Task: estimate the PET-OMAD-S (machine-learned potential) result for La2IrO5 (space group I4/m) (at 5 GPa).
Answer: volume 14.2 Å³ per atom